Computed values

[r2SCAN meta-GGA] O4RhScZn [Imma, No. 74]: fixed-lattice el-ph contribution to dE_g/dT at 300 K = -0.36 meV/K, electron-phonon zero-point renormalization of the band gap (fixed lattice) = -276 meV, electron-phonon renormalization of the band gap at 300 K (fixed lattice) = -324 meV
[r2SCAN meta-GGA] CdGaSbTe [R3m]: thermal expansion contribution to the band gap temperature coefficient at 300 K = -0.06 meV/K, band gap shift due to zero-point lattice expansion = -14 meV, lattice-expansion term of the band-gap renormalisation at 300 K = -21 meV
[r2SCAN meta-GGA] MgCdZn2Te4 [I-42m]: slope of Eg(T) at T = 300 K = -0.49 meV/K, zero-point renormalisation (ZPR) of Eg = -65 meV, ΔEg at 300 K relative to the static-lattice gap = -176 meV, band gap shift ΔEg at 300 K relative to 0 K = -111 meV, average high-frequency dielectric constant ε∞ = 6.90
[r2SCAN meta-GGA] DyP2Se6Tl [P2_1, No. 4] (remark: 4f levels left out): fixed-lattice el-ph contribution to dE_g/dT at 300 K = -0.72 meV/K, electron-phonon zero-point renormalization of the band gap (fixed lattice) = -107 meV, electron-phonon renormalization of the band gap at 300 K (fixed lattice) = -270 meV
[r2SCAN meta-GGA] cristobalite-like boron phosphate: thermal expansion contribution to the band gap temperature coefficient at 300 K = -0.05 meV/K, band gap shift due to zero-point lattice expansion = -47 meV, lattice-expansion term of the band-gap renormalisation at 300 K = -52 meV
[r2SCAN meta-GGA] SbSiTe3 [R-3, No. 148]: fixed-lattice el-ph contribution to dE_g/dT at 300 K = -0.26 meV/K, electron-phonon zero-point renormalization of the band gap (fixed lattice) = -41 meV, electron-phonon renormalization of the band gap at 300 K (fixed lattice) = -101 meV
[r2SCAN meta-GGA] BaSrMgTeO6 [F-43m]: thermal expansion contribution to the band gap temperature coefficient at 300 K = -0.31 meV/K, band gap shift due to zero-point lattice expansion = -71 meV, lattice-expansion term of the band-gap renormalisation at 300 K = -133 meV
[r2SCAN meta-GGA] orthorhombic inverse perovskite OSiSr3: slope of Eg(T) at T = 300 K = 0.13 meV/K, zero-point renormalisation (ZPR) of Eg = -23 meV, ΔEg at 300 K relative to the static-lattice gap = 17 meV, band gap shift ΔEg at 300 K relative to 0 K = 40 meV, average high-frequency dielectric constant ε∞ = 11.40